Simulation summary

[DFT-r2SCAN] Be1 Cd1 S2 (space group Pna21), gap: HSE06, wavelength: 589, thickness: 500: calculated Kane energy parameter of the lowest vertical band-to-band transition = 2.37 eV
[DFT-r2SCAN] Ba1 Ge1 Li2 Te4 (space group I-42m): calculated Kane energy parameter of the lowest vertical band-to-band transition = 0.00 eV
[DFT-r2SCAN] Al1 Ga7 O12 (space group P-1): calculated Kane energy parameter of the lowest vertical band-to-band transition = 2.26 eV
[DFT-r2SCAN] KTaOBr4 (space group C2): calculated Kane energy parameter of the lowest vertical band-to-band transition = 0.01 eV
[DFT-r2SCAN] Cr1 La1 O1 Se2 (space group Pnma): calculated Kane energy parameter of the lowest vertical band-to-band transition = 1.84 eV
[r²SCAN+U] NiWO4 (space group P2/c): calculated Kane energy parameter of the lowest vertical band-to-band transition = 0.17 eV, calculated absorption onset relative to the band gap = 0.19 eV, birefringence at a wavelength of 589 nm = 0.167, refractive index at a wavelength of 589 nm = 2.52
[r²SCAN+D4] silicon diarsenide (SiAs2) (space group Pnma): calculated Kane energy parameter of the lowest vertical band-to-band transition = 0.01 eV
[DFT-r2SCAN] ZrNb3O6 (space group R-3), gap: HSE06, wavelength: 589, thickness: 500: calculated Kane energy parameter of the lowest vertical band-to-band transition = 0.08 eV
[DFT-r2SCAN] α-BaZn2As2 (space group Pnma): calculated Kane energy parameter of the lowest vertical band-to-band transition = 0.00 eV
[DFT-r2SCAN] Cu1 In2 P1 Se2 (space group I-4m2): calculated Kane energy parameter of the lowest vertical band-to-band transition = 3.24 eV
[DFT-r2SCAN] O8 Pb2 Ti3 (space group C2/m): calculated Kane energy parameter of the lowest vertical band-to-band transition = 0.10 eV
[DFT-r2SCAN] barium diazide (Ba(N3)2) (space group P21/m): calculated Kane energy parameter of the lowest vertical band-to-band transition = 0.00 eV
[DFT-r2SCAN] Sb3 Sc1 Te6 (space group R-3m): calculated Kane energy parameter of the lowest vertical band-to-band transition = 0.24 eV
[DFT-r2SCAN] Ba2 Cu1 O4 Sc1 (space group P4/mmm), gap: HSE06, wavelength: 589, thickness: 500: calculated Kane energy parameter of the lowest vertical band-to-band transition = 0.11 eV
[r²SCAN+rVV10] Hg1 Mg3 Se4 (space group P-43m): calculated Kane energy parameter of the lowest vertical band-to-band transition = 9.13 eV
[DFT-r2SCAN] tetragonal lanthanum oxide fluoride (space group P4/nmm): calculated Kane energy parameter of the lowest vertical band-to-band transition = 0.00 eV